Crystal	Symmetry	Case	Method	Remark	Formation energy [eV/atom]
trigonal Al2Ga2NP3	P3m1, no. 156	-	vdW-DF3-opt1	doubtful: it includes the strain energy of another functional's geometry	-0.5
CuTiF6	P-31c	-	DFT-PBEsol	-	-2.7
rhombohedral ZnPdLa2O6	R-3, no. 148	-	DFT-PBEsol	-	-2.3
trigonal ordered Mg0.375Hg0.25Zn0.375S	P3m1, no. 156	-	PET-OMat-S (machine-learned potential)	-	-0.8
cubic perovskite cesium magnesium fluoride	-	initial space group: Pm-3m	DFT-r2SCAN	-	-3.5
trigonal Fe2PbCl6	P-31m, no. 162	-	MACE-MPA-0 (machine-learned potential)	-	-1.0
orthorhombic Co4Ir2MoNb	Cmmm, no. 65	-	DFT-r2SCAN	doubtful: it includes the strain energy of another functional's geometry	-0.1
rhombohedral AgSmO2	R-3m, no. 166	-	MACE-MPA-0 (machine-learned potential)	-	-2.3
MnFe11Ag4Pd2Ni2	I4mm	-	BEEF-vdW	doubtful: it includes the strain energy of another functional's geometry	0.2
orthorhombic Sn2Ta	Fddd, no. 70	-	DFT-PBEsol	-	-0.1
Ag3Sn4	R-3m	-	PET-OMAD-S (machine-learned potential)	-	0.1
tetragonal BiCa4S2Cl	I4/mmm, no. 139	-	DFT-r2SCAN	-	-2.0